First-principles data

PET-OMat-S (machine-learned potential) gives Ag1 Cu1 Sr1 Te2 in I-4m2 a Γ-point frequency of the computational cell's topmost phonon branch of 142.2 cm-1 and an energy of mixing ΔE<sub>mix</sub> (reference states: SrAg<sub>2</sub>Te<sub>2</sub> and SrCu<sub>2</sub>Te<sub>2</sub>, both in space group I4/mmm) of 30.08 meV per atom. LDA gives Hg1 Pb1 Se2 in P-4m2 a Γ-point frequency of the computational cell's topmost phonon branch of 167.4 cm-1 and an energy of mixing ΔE<sub>mix</sub> (reference states: HgSe and PbSe, both in space group F-43m) of 38.78 meV per atom. HSE06 predicts that Mo1 O4 Pb1 in P2<sub>1</sub>3 has a Γ-point frequency of the computational cell's topmost phonon branch of 965.9 cm-1. PBEsol gives Br1 Cd1 H1 in P1 a Γ-point frequency of the computational cell's topmost phonon branch of 4216 cm-1.